* Ru (P6₃/mmc), (0001) cleavage through a layer of substitutional Zr on Ru sites, zirconium sheet concentration 3.95/nm², equivalent to 1 in every 4 primitive planar cells, neutral supercell, split at an interlayer distance of 2.13 Å: RPBE on rescaled r²SCAN geometries (remark: not checked against measurements) W_sep(with Zr) − W_sep(pure) per Zr atom for rigid cleavage -0.59 eV, rigid-block cohesive strength estimated at the separation of maximum traction in r2SCAN 31.2 GPa, relative change in cohesive strength vs. the pure crystal (estimated at the r2SCAN peak-stress separation) -10.5 %